DD-PBE0 on HSE06 geometries predicts that a Tc-for-Si substitution (Tc_Si) in zinc blende SiGe (an ordered alloy, charge 0, spin 1/2, about D2d symmetry, nucleus: Si with 4 Ge at 2.40 Å, 7.85 Å from the atom with the most spin, mean of 8 alike) has a net unpaired spin inside the atomic Voronoi polyhedron of -0.001 electrons.
HSE06 predicts that a W-for-Hf substitution (W_Hf) in HfZrO4 (Pc) (polar orthorhombic phase, Hf and Zr in alternate (001) planes, charge -2, spin 1, about C1 symmetry, nucleus: Hf with 7 O at 2.06 to 2.24 Å, 3.29 Å from the atom with the most spin) (remark: this charge is never the stable one) has a net unpaired spin inside the atomic Voronoi polyhedron of 0.020 electrons and an integrated d spin density inside the atomic PAW sphere of 0.016 electrons.